| formula | functional | valence offset (film less substrate) [eV] | conduction offset (film less substrate) [eV] |
|---|---|---|---|
| SrBi2O4(100) on CuGaS2(110) | r²SCAN+rVV10 with HSE06 band edges | -1.88 | -0.530 |
| Ba3P2O8(0001) on cubic ZrO2(111) | r²SCAN+rVV10 with HSE06 band edges | 2.38 | 4.44 |